{"formula": "MgIn2HfO6", "sg": "R3", "case": "neutral missing O atom (site 1 of 2), 40-atom cell", "xc": "N12-SX", "calculated widest gap near the Fermi level [eV]": 3.138, "calculated gap between filled and empty levels [eV]": 3.138}